DFT results

* K5PtAuO2 (space group P4/mmm, tetragonal), S_O, 25% S: hybrid DFT (HSE06) theoretical widest gap near the Fermi level 1.134 eV, theoretical gap between filled and empty levels 1.020 eV
* AgInSTe (space group Cc): DFT (PBEsol) lowest optical phonon at the zone centre (negative if imaginary) 31.32 cm⁻¹
* Fe5O8 (space group C2/m), (100) surface, 9.5 Å film: hybrid DFT (HSE06) (remark: doubtful: the run may have ended in a false, metastable or unconverged electronic or spin state) net magnetic moment 1.1 μB per atom
* Sc3Cu2Al (space group P4/mmm), (101) surface, 12.3 Å film: PET-OMat-S (machine-learned potential) surface energy 1.4 J/m²
* BaCaCdPAs (space group Cmc2_1, orthorhombic), (110)-oriented surface, 12.7 Å film: BEEF-vdW (remark: doubtful: it includes the strain energy of another functional's geometry) surface energy 0.8 J/m²
* ordered Hg0.5Zn0.5Se (space group Pna2_1, orthorhombic), (100)-oriented surface, 3.6 Å film: DFT (r2SCAN) theoretical smallest direct gap 1.741 eV
* CsPo (space group P6_3/mmc, hexagonal), (11-20)-oriented surface, 12.4 Å film: DFT (r2SCAN) (remark: doubtful) work function 3.0 eV
* TeAsCl, atomically thin sheet: DFT (LDA) (remark: doubtful) ionization potential 5.6 eV
* Pd5Te (space group Cmmm, orthorhombic): r²SCAN+SOC density of states within about 0.2 eV of the Fermi level 0.656 states/eV per atom
* MnFeBr4 (space group R-3m, rhombohedral), Se_Br (next to 3 Mn), 1 in 16: r²SCAN+rVV10 (remark: doubtful: the cells may be in different spin or electronic states, so their differences needn't come from the stated change) substitution energy 1.5 eV
* RbMnSe2 (space group I-4m2, tetragonal), (100)-oriented surface, 3.9 Å film: vdW-DF-cx work function 4.3 eV
* NaBaAgSnS4 (space group I-4): DFT (PBEsol) elastic constant C13 26.29 GPa, elastic constant C33 47.20 GPa, elastic constant C44 13.84 GPa, Poisson's ratio (Hill average) 0.337
* Ca3Sn (space group P6_3/m, hexagonal), (10-11)-oriented surface, 12.4 Å film: PBEsol+D3(BJ) work function 3.2 eV
* InGaF6 (space group P-31c), neutral F vacancy, 48-atom cell, from the pure elements: r²SCAN+D3(BJ) formation energy 5.7 eV
* D019 Ni3Al: hybrid DFT (HSE06) theoretical band gap 0.0 eV [measured: Ni3Al (Cu3Au type, Pm-3m): band gap = 0 eV (a metal, no gap)]
* Mo3Cu4Al4 (space group Cm, monoclinic), neutral v_Al (site 1 of 4), 33-atom cell: DFT (PBEsol) density of states within about 0.4 eV of the Fermi level 0.574 states/eV per atom
* CaNiSi2 (space group P6_3/mmc, hexagonal), (11-20)-oriented surface, 3.8 Å film: DFT (PBEsol) surface energy 1.3 J/m²
* Sr2Mg6Zn3 (space group P-62m, hexagonal): hybrid DFT (HSE06) density of states within about 0.4 eV of the Fermi level 0.505 states/eV per atom
* BaNb2O6 (space group Pbam): r²SCAN+rVV10 formation energy -3.2 eV per atom
* WMoVSe6 (space group Cm), sheet, 1 layer: rVV10 net magnetic moment 0.1 μB per atom
* Mn3Pt2Ni5 (space group Pmmm, orthorhombic): hybrid DFT (HSE06) net magnetic moment 1.7 μB per atom
* Ba2HfTe4 (space group P21/m), neutral Hf vacancy, 28-atom cell: HISS theoretical widest gap near the Fermi level 1.313 eV, net spin moment of the cell 2 μB, largest spin moment on one atom 0.763 μB
* Bi2SSeTe (space group Pm, monoclinic): rev-vdW-DF2 formation energy -0.4 eV per atom
* Ta2NbMoCo2 (space group Fmm2, orthorhombic): AM05 theoretical band gap 0.0 eV